Compound	Symmetry	Case	Functional	Remark	Result
initially bare Au(111), after adsorbing 1.1 F per nm²	-	0.87 nm² cell	r2SCAN+rVV10	this method missed its lab check on level shifts	electron work function 5.55 eV; Φ(modified) − Φ(unmodified) 0.28 eV
Mn substituting for Ni at the coincidence interface of Si-terminated NiSi2(111) with Ti-terminated TiN(111)	-	one solute atom per 0.88 nm², with TiN strained -2.8% and -2.8% to fit a 7:12 surface-cell match at 10.9° rotation	DFT (r2SCAN)	this method missed its lab check; an idealized interface, with no sites tried inside the TiN; the conductor would break within itself first	free-surface minus interface segregation energy per solute atom (Rice-Wang, negative = embrittling), with the solute on the NiSi2 fracture surface 0.05 eV; ΔW_sep/A, solute on the NiSi2 fracture surface 0.01 J m-2
SiH3CH3* dissociation into SiH2CH3* and H* on Si-terminated NbSi2(10-12) with 16.9 preadsorbed Nb atoms per nm²	-	1.53 nm² surface supercell	harmonic transition-state theory on r2SCAN+rVV10//rev-vdW-DF2	the same calculation in rev-vdW-DF2 missed its lab check on clean surfaces' barriers; the surface itself rearranges; the layer rearranges into a lower form than its reference; an adsorbed state may be short-lived; the layer is metastable; no saddle, as the path falls straight to the products; may be too fast, as any rise to the separated fragments isn't counted	log10 of the backward rate constant in site⁻¹ s⁻¹ at 300 °C and unit coverages 4.2
Fe/Nb(110), single adatom at a close-packed step	-	-	DFT (PBEsol)	the same calculation in r2SCAN+rVV10 missed its lab check on barriers; the adatom is metastable, as it's lower once it enters or rearranges the surface	diffusion barrier for hops on the terrace above the step 0.344 eV; ledge diffusion barrier, hopping at the foot of the step 0.392 eV; energy barrier for an adatom at the upper step edge to hop down to the lower terrace 1.216 eV; step-edge (Ehrlich–Schwoebel) barrier for interlayer hopping, descent saddle minus terrace saddle 0.805 eV; push-out barrier for step descent, from the upper edge 0.227 eV; Schwoebel barrier for exchange at the step edge (descent saddle less terrace saddle) -0.184 eV
β-Si3N4(10-10) with 4.5 × 10¹⁴ NH2/cm² and 4.5 × 10¹⁴ NH/cm²	-	etch step (*N)3Si(NH2) + HF(g) + H2O(g) → (*N)3SiF + H2O(g) + NH3(g) (HF replacing NH2, with H2O as the proton's relay), 1.32 nm² supercell	transition-state theory on HSE06-D3(BJ)//r2SCAN+rVV10	r2SCAN+rVV10 missed its lab check on barriers; a proton is already shared or passed in the adsorbed state	log10 of the rate constant in s⁻¹ for reaction from the adsorbed state at 25 °C -2.2; log10 of the rate constant in s⁻¹ for reaction from the adsorbed state at 250 °C 4.7; log10 of the rate constant in s⁻¹ for reaction from the adsorbed state at 600 °C 8.6
hydroxyl-covered monoclinic ZrO2(-111) with a bridging OH density of 4.5 × 10¹⁴ cm⁻²	-	intact adsorbed SiMe3(OMe), coverage = 0.75/nm2	r2SCAN on r2SCAN+rVV10 geometries	a bond of the surface opens	vacuum level with the adsorbate relative to that of the adsorbate-free surface -0.44 eV
magnesium oxide (MgO)	-	nearest-neighbor N_O–B_Mg pair, charge -2, atom: N with 1 B at 1.34 Å and 5 Mg at 2.07 to 2.18 Å, part of the defect	r2SCAN ΔSCF	such values missed their lab check	N 1s core-level binding energy shift relative to substitutional N on the O site in charge state -1 1.75 eV; initial-state term of ΔEB(N 1s) (reference: N on the O site, defect charge -1) 1.56 eV; final-state relaxation contribution to the N 1s BE shift (reference: N on the O sublattice at charge -1) 0.19 eV
a-InGaZnO4 model prepared by cooling at 3 K/ps	-	random O atom, in the absence of defects	LAK with a full core hole on r2SCAN geometries	such values missed their lab check; a learned potential made the glass	mean O K-edge onset energy of the 7 sites coordinated by 1 In and 2 Ga (at a cross section of 0.25 Mb, 1 eV broadening, aligned to the experimental ZnO peak) 532.35 eV; ⟨E_onset⟩ of the O K edge (mean of 8 sites coordinated to 1 In + 1 Ga + 1 Zn, σ_abs = 0.25 Mb, broadening 1 eV, aligned to exp. ZnO peak) 531.92 eV; ⟨E_onset⟩ of the O K edge (mean of 4 sites coordinated to 1 In + 1 Ga + 2 Zn, σ_abs = 0.25 Mb, broadening 1 eV, aligned to exp. ZnO peak) 532.40 eV; mean O K-edge onset energy of the 3 sites coordinated by 1 In and 3 Zn (at a cross section of 0.25 Mb, 1 eV broadening, aligned to the experimental ZnO peak) 531.91 eV; mean O K-edge centroid energy for 64 sites (528–548 eV window, 1 eV broadening, calibrated against the experimental ZnO peak) 538.50 eV; lowest of 64 site-resolved oxygen K-edge absorption centroids (taken from 528 to 548 eV, spectra broadened by 1 eV and calibrated to the experimental ZnO peak) 537.64 eV
reaction Pt(CH3)3(Cp)* → Pt(CH3)2(Cp)* + CH3* on Pt(111)	-	-	rev-vdW-DF2	this method missed its lab check	activation energy from the adsorbed reactant 1.49 eV; apparent activation barrier, referenced to the gas-phase reactant 0.21 eV
zinc oxide (ZnO)	-	point defect Mn_Zn, charge 0, spin 5/2, about C3v symmetry, nucleus: Zn with 4 O at 1.97 to 1.98 Å, 3.22 Å from the atom with the most spin, mean of 3 alike	DD-PBE0 on HSE06 geometries	the isotropic part lacks core polarization	a_iso(⁶⁷Zn) 0.45 MHz; b(⁶⁷Zn) (hyperfine convention A∥ = a + 2b) 0.13 MHz
alpha-quartz GeO2	P3121	Hf on Ge's site next to N on O's site, charge +1, spin 1, about C1 symmetry, nucleus: Ge with 3 O at 1.73 Å and 1 N at 1.90 Å, 1.9 Å from the atom with the most spin	PBEsol on HSE06 geometries	-	⁷³Ge quadrupolar coupling constant -17.1 MHz; spin-up minus spin-down electron count in the atom's Voronoi cell 0.002 electrons
SiO2(101) (α-cristobalite, single SiOH: 4.9 nm⁻²)	-	surface O atom (bonded to H and Si, and to Y of the adsorbate; donating an H bond to O; 0.1 Å below the adsorbate-free surface's top heavy atom) beside the adsorbed product of the step O-H* + Y(MeCp)3 → O-Y(MeCp)2* + MeCpH, coverage = 0.61/nm2	r2SCAN ΔSCF on r2SCAN+rVV10 geometries	its lab check passed, but had no case like this; the product may have lower forms	O 1s binding energy (referenced to the vacuum level of the adsorbate-free surface, calibrated to one measured line) 539.07 eV; O 1s chemical shift referenced to the substrate's own O 1s line 1.10 eV; initial-state component of the O 1s binding energy shift with respect to the substrate line 1.02 eV; final-state contribution to the O 1s core-level shift relative to the substrate peak 0.08 eV
rhenium diffusion along the Σ11 (113)[1-10] symmetric tilt grain boundary in face-centered cubic rhodium	-	-	DFT (PBEsol)	the same calculation in r2SCAN missed its lab check	relative energy of substitutional Re, referenced to the most stable Re state there 0.00 eV; energy of the Re_Rh–v_Rh pair above the most favourable Re configuration there 1.71 eV
amorphous indium gallium zinc oxide with an atomic ratio of In:Ga:Zn = 1:4:1	-	O atom (bonded to 1 In and 2 Ga; 2.76 Å from the defect) at an O vacancy holding two H (charge 0; as two H on metals; the missing O was bonded to 1 In, 1 Ga and 1 Zn; nearest metals Zn at 2.1 Å, Ga at 2.2 Å, In at 2.6 Å, Ga at 2.8 Å and Zn at 3.1 Å)	DFT (r2SCAN)	such values missed their lab check; a learned potential made the glass	oxygen-17 quadrupolar coupling C_Q 5.16 MHz; electric field gradient asymmetry parameter 0.36
rearranged form of bare monoclinic HfO2(001), then modified (added HCl: 11.4 per nm²)	-	recoil ejection of H2O from the surface, individual trajectory after a 1.796 eV surface-normal kick toward the vacuum on H2O as a whole, linked to the slab by 1 O–Hf bond, its O located 2.31 Å below the uppermost atom, 1.06 nm² cell at 0 K	r2SCAN molecular dynamics	may be off, as the trajectory didn't conserve energy well	net spin moment inside the atomic spheres of the H2O at 11.8 fs 0.00 μ_B; net spin moment inside the atomic spheres of the H2O at 25.3 fs 0.00 μ_B; net spin moment inside the atomic spheres of the H2O at 40.3 fs 0.00 μ_B; net spin moment inside the atomic spheres of the H2O at 59.8 fs 0.00 μ_B; net spin moment inside the atomic spheres of the H2O at 85.3 fs 0.00 μ_B; net spin moment inside the atomic spheres of the H2O at 119.8 fs 0.00 μ_B
aluminum nitride (AlN)	-	point defect C_Al, total magnetic moment 1 μB for q = 0 and 0 μB for q = -1	DD-r2SCAN	-	acceptor level (0/−) above Ev 4.62 eV; acceptor level (0/−) below Ec 2.03 eV